At the DFT-r2SCAN level, LaPd2As2 (I4/mmm) shows a CIE L* of 75, a redness (a*) of -1, a CIE b* of 2 and a C* of 3.
According to r²SCAN with spin–orbit coupling, AgGaTeS (I212121) has a spin-splitting energy ΔE (VB) of 5 meV, a linear-in-k valence-band spin-splitting parameter of 0.19 eV Å, a conduction-band spin splitting of 0.00 meV and a conduction-band spin-splitting coefficient α of 0.06 eV Å.
At the DFT-r2SCAN level, Cu6AgZn12 (R-3) shows an unscreened Drude plasma frequency ħω_p of 8.67 eV, a smallest eigenvalue of the unscreened plasma frequency tensor of 8.50 eV, a lowest plasmon energy ħω_pl of 12.27 eV, a LSPR quality factor −ε′/ε″ (λ = 633 nm) of 0.78, a solar absorptance αs (opaque) of 21 % and a visible light transmittance of a 10 nm film of 21 %.
At the r²SCAN+U level, Mn3SnO6 (Pc) shows a spacing between the uppermost valence band and the next one of like spin of 0.41 eV.
At the r²SCAN+rVV10 level, RbBiBeS3 (P2_1/m) shows an electron effective mass me* at 6° to [101] of 0.41 mₑ, an electron effective mass me* along the b direction of 0.89 mₑ and an electron effective mass me* at 3° to [10−1] of 6.6 mₑ.
According to r²SCAN+U, Bi2NiTiO6 (P2_1/c) has a me* at 6° from c of 0.66 mₑ, an electron effective mass me* along the b direction of 1.2 mₑ and an effective electron mass at 6° to the a* axis of 1.7 mₑ.
According to r²SCAN+rVV10, C16H22N2O20P4Zn3 (P-1) has an electron effective mass me* at 5° to [1−11] of 12 mₑ and an electron effective mass me* at 11° to [111] of 25 mₑ.
According to r²SCAN+U, FeGaF6 (R-3) has a B/G of 0.78, a longitudinal sound velocity of 4.74 km/s, a transverse elastic wave velocity vt of 3.26 km/s, an average sound speed v_avg of 3.55 km/s, a Debye temperature (ΘD) of 461 K and a minimum phonon thermal conductivity of 1.2 W/(m K).